## a 2-atom Ag cluster on Si(111), with one CH3 on each top Si atom, lowest form found, unreacted with the surface
r2SCAN+rVV10 results
remark: this method missed its lab check; may include a change of the surface itself
energy released per atom when isolated adatoms aggregate into the cluster (positive if exothermic): 0.87 eV
ΔE for detaching one adatom to infinite separation on the surface: 1.74 eV
ΔE per atom relative to bulk metal: 2.05 eV
cluster binding energy per atom with respect to atoms in vacuum (> 0 if bound): 1.12 eV

## Ru_4 cluster on low-cristobalite SiO2(101) with 4.9 single silanol groups per square nanometre, putative global minimum, unreacted with the surface
HSE06+D3(BJ)//r2SCAN+rVV10 results
remark: the same calculation in r2SCAN+rVV10 missed its lab check; may include a change of the surface itself; rests on an intact structure that is metastable against reacting with the surface
energy released per atom when isolated adatoms aggregate into the cluster (positive if exothermic): 1.99 eV

## a 3-atom Mo cluster on TiN(111), with a full layer of O in the places of the next N, lowest form found, unreacted with the surface
RPBE results
remark: the same calculation in r2SCAN+rVV10 missed its lab check; an idealized termination
energy released per atom when isolated adatoms aggregate into the cluster (positive if exothermic): 0.52 eV
ΔE for detaching one adatom to infinite separation on the surface: 1.30 eV
ΔE per atom relative to bulk metal: 2.62 eV
cluster binding energy per atom with respect to atoms in vacuum (> 0 if bound): 3.03 eV

## adsorbed Ir6 cluster on the basal plane of monolayer 1T-PtSe2, putative global minimum, unreacted with the surface
r2SCAN+rVV10 results
remark: this method missed its lab check; rests on an intact structure that is metastable against reacting with the surface
energy released per atom when isolated adatoms aggregate into the cluster (positive if exothermic): 1.98 eV
ΔE per atom relative to bulk metal: 2.71 eV
cluster binding energy per atom with respect to atoms in vacuum (> 0 if bound): 4.87 eV
splitting energy into 4-atom + 2-atom adsorbed clusters: 3.67 eV
splitting energy into 3-atom + 3-atom adsorbed clusters: 4.06 eV

## Bi_3 cluster on monolayer MoS2, putative global minimum, unreacted with the surface
rev-vdW-DF2 results
remark: the same calculation in r2SCAN+rVV10 missed its lab check
energy released per atom when isolated adatoms aggregate into the cluster (positive if exothermic): 1.60 eV
ΔE for detaching one adatom to infinite separation on the surface: 2.22 eV
cluster binding energy per atom with respect to atoms in vacuum (> 0 if bound): 2.01 eV

## Pt6 cluster adsorbed on the bare theta-TaN(0001) surface with Ta termination, putative global minimum, unreacted with the surface
PBEsol results
remark: the same calculation in r2SCAN+rVV10 missed its lab check; a larger cell may hold a lower, longer shape
energy released per atom when isolated adatoms aggregate into the cluster (positive if exothermic): -0.06 eV
ΔE for detaching one adatom to infinite separation on the surface: -0.33 eV
ΔE per atom relative to bulk metal: -1.26 eV
splitting energy into 4-atom + 2-atom adsorbed clusters: -0.21 eV
splitting energy into 3-atom + 3-atom adsorbed clusters: -0.25 eV

## 2-atom gold cluster on the bare (001) face of β-Mo2N, putative global minimum, unreacted with the surface
PBEsol results
remark: the same calculation in r2SCAN+rVV10 missed its lab check
energy released per atom when isolated adatoms aggregate into the cluster (positive if exothermic): -0.90 eV
ΔE for detaching one adatom to infinite separation on the surface: -1.80 eV
ΔE per atom relative to bulk metal: 0.66 eV
cluster binding energy per atom with respect to atoms in vacuum (> 0 if bound): 3.07 eV

## Rh_5 cluster on monolayer WS2, putative global minimum, unreacted with the surface
r2SCAN+rVV10 results
remark: this method missed its lab check
energy released per atom when isolated adatoms aggregate into the cluster (positive if exothermic): 0.88 eV
ΔE for detaching one adatom to infinite separation on the surface: 1.16 eV
ΔE per atom relative to bulk metal: 2.24 eV
cluster binding energy per atom with respect to atoms in vacuum (> 0 if bound): 3.54 eV
splitting energy into 3-atom + 2-atom adsorbed clusters: 2.02 eV

## iridium cluster (n = 3) on a bare IrO2(110) substrate, putative global minimum, unreacted with the surface
r2SCAN+rVV10 results
remark: this method missed its lab check; may include a change of the surface itself; the thin slab distorts
energy released per atom when isolated adatoms aggregate into the cluster (positive if exothermic): 1.17 eV
ΔE for detaching one adatom to infinite separation on the surface: 1.54 eV

## Cu_5 on graphene, putative global minimum, unreacted with the surface
rev-vdW-DF2 results
remark: the same calculation in r2SCAN+rVV10 missed its lab check
energy released per atom when isolated adatoms aggregate into the cluster (positive if exothermic): 1.50 eV
ΔE for detaching one adatom to infinite separation on the surface: 1.98 eV
ΔE per atom relative to bulk metal: 1.70 eV
cluster binding energy per atom with respect to atoms in vacuum (> 0 if bound): 1.90 eV
splitting energy into 3-atom + 2-atom adsorbed clusters: 1.67 eV

## 4-atom Co cluster on single-layer hexagonal BN, putative global minimum, unreacted with the surface
rev-vdW-DF2 results
remark: the same calculation in r2SCAN+rVV10 missed its lab check; a cluster changed between flat and heaped in this method
energy released per atom when isolated adatoms aggregate into the cluster (positive if exothermic): 1.92 eV
ΔE for detaching one adatom to infinite separation on the surface: 3.00 eV
ΔE per atom relative to bulk metal: 2.68 eV
cluster binding energy per atom with respect to atoms in vacuum (> 0 if bound): 2.49 eV
splitting energy into 2-atom + 2-atom adsorbed clusters: 2.69 eV

## Pd5 cluster on W(110), putative global minimum, unreacted with the surface
r2SCAN+rVV10 results
remark: this method missed its lab check
energy released per atom when isolated adatoms aggregate into the cluster (positive if exothermic): 0.12 eV
ΔE for detaching one adatom to infinite separation on the surface: 0.19 eV
cluster binding energy per atom with respect to atoms in vacuum (> 0 if bound): 5.16 eV
splitting energy into 3-atom + 2-atom adsorbed clusters: 0.26 eV

## tungsten cluster (n = 3) on a bare GaN(10-10) substrate, putative global minimum, unreacted with the surface
rev-vdW-DF2 results
remark: the same calculation in r2SCAN+rVV10 missed its lab check
energy released per atom when isolated adatoms aggregate into the cluster (positive if exothermic): 0.85 eV
ΔE per atom relative to bulk metal: 2.92 eV
cluster binding energy per atom with respect to atoms in vacuum (> 0 if bound): 5.81 eV

## Co6 cluster on Ta(110), putative global minimum, unreacted with the surface
r2SCAN+rVV10 results
remark: this method missed its lab check; its magnetic state differs between methods
energy released per atom when isolated adatoms aggregate into the cluster (positive if exothermic): 0.08 eV
ΔE for detaching one adatom to infinite separation on the surface: 0.21 eV
cluster binding energy per atom with respect to atoms in vacuum (> 0 if bound): 4.74 eV
splitting energy into 4-atom + 2-atom adsorbed clusters: 0.37 eV
splitting energy into 3-atom + 3-atom adsorbed clusters: 0.41 eV

## adsorbed Co2 cluster on the basal plane of monolayer 1T-SnS2, lowest energy found, reactions with the surface allowed
rev-vdW-DF2 results
remark: the same calculation in r2SCAN+rVV10 missed its lab check; it reacts with the surface, and a lower structure may well be missing
energy released per atom when isolated adatoms aggregate into the cluster (positive if exothermic): 0.30 eV
ΔE per atom relative to bulk metal: 0.36 eV
cluster binding energy per atom with respect to atoms in vacuum (> 0 if bound): 4.81 eV

## W6 cluster on Ru(0001), putative global minimum, unreacted with the surface
PBEsol results
remark: the same calculation in r2SCAN+rVV10 missed its lab check; a larger cell may hold a lower, longer shape
energy released per atom when isolated adatoms aggregate into the cluster (positive if exothermic): 0.24 eV
ΔE for detaching one adatom to infinite separation on the surface: 0.67 eV
ΔE per atom relative to bulk metal: 1.25 eV
cluster binding energy per atom with respect to atoms in vacuum (> 0 if bound): 7.90 eV
splitting energy into 4-atom + 2-atom adsorbed clusters: 1.44 eV
splitting energy into 3-atom + 3-atom adsorbed clusters: 1.33 eV

## molybdenum cluster (n = 2) on a bare InP(110) substrate, lowest energy found, reactions with the surface allowed
PBEsol results
remark: the same calculation in r2SCAN+rVV10 missed its lab check; an atom lies within the surface; it reacts with the surface, and a lower structure may well be missing
energy released per atom when isolated adatoms aggregate into the cluster (positive if exothermic): 0.95 eV
ΔE per atom relative to bulk metal: 1.75 eV
cluster binding energy per atom with respect to atoms in vacuum (> 0 if bound): 5.37 eV

## zinc cluster (n = 5) on a bare AlN(10-10) substrate, putative global minimum, unreacted with the surface
PBEsol results
remark: the same calculation in r2SCAN+rVV10 missed its lab check
energy released per atom when isolated adatoms aggregate into the cluster (positive if exothermic): 0.25 eV
ΔE for detaching one adatom to infinite separation on the surface: 0.83 eV
ΔE per atom relative to bulk metal: 0.36 eV
cluster binding energy per atom with respect to atoms in vacuum (> 0 if bound): 1.22 eV
splitting energy into 3-atom + 2-atom adsorbed clusters: 1.09 eV

## Nb6 cluster on Cu(111), putative global minimum, unreacted with the surface
r2SCAN+rVV10 results
remark: this method missed its lab check; a larger cell may hold a lower, longer shape
energy released per atom when isolated adatoms aggregate into the cluster (positive if exothermic): 1.90 eV
ΔE for detaching one adatom to infinite separation on the surface: 2.33 eV
ΔE per atom relative to bulk metal: 1.43 eV
cluster binding energy per atom with respect to atoms in vacuum (> 0 if bound): 5.33 eV
splitting energy into 4-atom + 2-atom adsorbed clusters: 2.04 eV
splitting energy into 3-atom + 3-atom adsorbed clusters: 2.32 eV

## Pd5 cluster on Mo(110), putative global minimum, unreacted with the surface
PBEsol results
remark: the same calculation in r2SCAN+rVV10 missed its lab check
energy released per atom when isolated adatoms aggregate into the cluster (positive if exothermic): 0.16 eV
ΔE for detaching one adatom to infinite separation on the surface: 0.25 eV
ΔE per atom relative to bulk metal: -0.54 eV
cluster binding energy per atom with respect to atoms in vacuum (> 0 if bound): 4.98 eV
splitting energy into 3-atom + 2-atom adsorbed clusters: 0.33 eV

## 3-atom Cu cluster on bare NiSi(010), in the setting Pnma, whose b is the shortest axis, lowest energy found, reactions with the surface allowed
r2SCAN+rVV10 results
remark: this method missed its lab check; it reacts with the surface, and a lower structure may well be missing; the thin slab distorts; the surface is metastable, as it has a lower form
energy released per atom when isolated adatoms aggregate into the cluster (positive if exothermic): 0.05 eV
ΔE per atom relative to bulk metal: -0.17 eV
cluster binding energy per atom with respect to atoms in vacuum (> 0 if bound): 4.31 eV

## Cu_6 cluster on monolayer MoSe2, putative global minimum, unreacted with the surface
rev-vdW-DF2 results
remark: the same calculation in r2SCAN+rVV10 missed its lab check
energy released per atom when isolated adatoms aggregate into the cluster (positive if exothermic): 1.04 eV
ΔE for detaching one adatom to infinite separation on the surface: 1.82 eV
ΔE per atom relative to bulk metal: 1.31 eV
cluster binding energy per atom with respect to atoms in vacuum (> 0 if bound): 2.29 eV
splitting energy into 4-atom + 2-atom adsorbed clusters: 2.20 eV
splitting energy into 3-atom + 3-atom adsorbed clusters: 2.46 eV

## tungsten cluster (n = 6) on a bare MgO(100) substrate, putative global minimum, unreacted with the surface
rev-vdW-DF2 results
remark: the same calculation in r2SCAN+rVV10 missed its lab check
energy released per atom when isolated adatoms aggregate into the cluster (positive if exothermic): 3.90 eV
ΔE for detaching one adatom to infinite separation on the surface: 4.99 eV
ΔE per atom relative to bulk metal: 3.16 eV
cluster binding energy per atom with respect to atoms in vacuum (> 0 if bound): 5.57 eV
splitting energy into 4-atom + 2-atom adsorbed clusters: 5.99 eV
splitting energy into 3-atom + 3-atom adsorbed clusters: 6.60 eV

## W_6 cluster on hydroxylated α-Al2O3(0001) with 15.3 bridging OH groups per nm², putative global minimum, unreacted with the surface
rev-vdW-DF2 results
remark: the same calculation in r2SCAN+rVV10 missed its lab check; rests on an intact structure that is metastable against reacting with the surface
energy released per atom when isolated adatoms aggregate into the cluster (positive if exothermic): 4.16 eV
ΔE per atom relative to bulk metal: 3.31 eV
cluster binding energy per atom with respect to atoms in vacuum (> 0 if bound): 5.42 eV
splitting energy into 4-atom + 2-atom adsorbed clusters: 6.72 eV
splitting energy into 3-atom + 3-atom adsorbed clusters: 6.67 eV